Computed values

Within r2SCAN, tetragonal Sr2Pd4InSn3 in P-4m2 is found to have a plasma energy of 4.75 eV, an rms band velocity at the Fermi level of 6.30 ×10⁵ m/s, a ρλ of 14.2 ×10⁻¹⁶ Ω m², a minimum unscreened plasma frequency of 3.82 eV, a Drude plasma energy (maximum over directions) of 5.16 eV and a ρλ product along the best axis of 11.6 ×10⁻¹⁶ Ω m².